DFT results

Task: estimate the HSE06@PBE result for the (010) surface of SnGe4Te5 (Cm) (6.3 Å film).
Answer: ionization potential (IP) 4.77 eV

Q: What does HLE16 give for a monoclinic Na2HOBr(010) slab (P2_1/m) (7.4 Å film)?
A: The ionization potential (IP) is 7.13 eV.

Task: estimate the MVS result for a trigonal AlSiCN(11-20) slab (P3m1) (7.7 Å film).
Answer: ionization potential (IP) 5.48 eV

Task: estimate the HSE12s result for the (100) surface of NaCoNi2O6 (C2/m) (9.3 Å film).
Answer: ionization potential (IP) 8.41 eV

Q: What does HSEsol give for a tetragonal Mg5ZnO6(110) slab (P-4m2) (4.0 Å film)?
A: The ionization potential (IP) is 5.52 eV.

Q: What does HSE06 give for a rhombohedral BeCd2ZnS4(11-20) slab (R3m) (5.8 Å film)?
A: The ionization potential (IP) is 6.64 eV.

Task: estimate the SG4 result for the (110) surface of NH4At (P-43m) (6.2 Å film).
Answer: ionization potential (IP) 4.88 eV

Task: estimate the r2SCAN result for the (11-20) surface of ZnSe (R3m) (8.0 Å film).
Answer: ionization potential (IP) 6.06 eV
As measured, ZnSe (F-43m) has an ionisation energy of 6.7 eV (sum of band gap and electron affinity).